First-principles data

1. AlNbAs$_2$Br$_2$ (Pm): PBE+D3(BJ) (remark: without LO-TO splitting) highest phonon wavenumber at q = 0 (without LO–TO splitting) 328 cm⁻¹
2. ordered PbS$_{0.8}$Se$_{0.2}$ (R-3m): PET-MAD-S 1.6 (machine-learned potential) (remark: without LO-TO splitting) highest phonon wavenumber at q = 0 (without LO–TO splitting) 250 cm⁻¹
3. HgZnS2 (P3m1): Stillinger-Weber (force field) (remark: without LO-TO splitting) highest phonon wavenumber at q = 0 (without LO–TO splitting) 449 cm⁻¹
4. AlInO3 (R3c): MACE-MPA-0 (machine-learned potential) (remark: without LO-TO splitting) highest phonon wavenumber at q = 0 (without LO–TO splitting) 650 cm⁻¹
5. ordered CoSi$_{0.25}$Ge$_{0.75}$ (Cm): DFT (PBEsol) (remark: without LO-TO splitting) highest phonon wavenumber at q = 0 (without LO–TO splitting) 441 cm⁻¹
6. Sr2HfRuO6 (No. 87): SevenNet-l3i5 (machine-learned potential) (remark: without LO-TO splitting) highest phonon wavenumber at q = 0 (without LO–TO splitting) 784 cm⁻¹
7. RuCuAl4 (I422): MACE-MPA-0 (machine-learned potential) (remark: without LO-TO splitting) highest phonon wavenumber at q = 0 (without LO–TO splitting) 357 cm⁻¹
8. In$_2$AlP$_2$Sb (Imm2): DFT (PBEsol) (remark: without LO-TO splitting) highest phonon wavenumber at q = 0 (without LO–TO splitting) 367 cm⁻¹
9. WSiC$_2$ (P6$_3$mc): DFT (PBE) (remark: without LO-TO splitting) highest phonon wavenumber at q = 0 (without LO–TO splitting) 760 cm⁻¹
10. lithium silver bromide LiAg$_3$Br$_4$ (C2/m): PET-MAD-S 1.6 (machine-learned potential) (remark: without LO-TO splitting) highest phonon wavenumber at q = 0 (without LO–TO splitting) 223 cm⁻¹
11. copper indium aluminum oxide Cu$_2$InAlO$_4$ (C2/m): SevenNet-l3i5 (machine-learned potential) (remark: without LO-TO splitting) highest phonon wavenumber at q = 0 (without LO–TO splitting) 699 cm⁻¹
12. barium strontium zirconium oxide BaSrZr$_2$O$_6$ (I-42m): DFT (PBE) (remark: without LO-TO splitting) highest phonon wavenumber at q = 0 (without LO–TO splitting) 764 cm⁻¹